Simulation summary

compound & system & functional & remark & ⁷⁵As isotropic hfcc [MHz] & axial hyperfine interaction parameter b for ⁷⁵As (where A∥ = a + 2b) [MHz] \\
\hline
ZB gallium(III) arsenide & missing gallium atom adjacent to boron at the gallium position, charge 0, spin 3/2, about Cs symmetry, nucleus: As with 4 Ga at 2.45 to 2.47 Å, 8.35 Å from the atom with the most spin & r2SCAN on HSE06 geometries & the ground state is unsure; the isotropic part lacks core polarization; in a test radical the isotropic part was over 25% off the all-electron value & 11.2 & 5.50 \\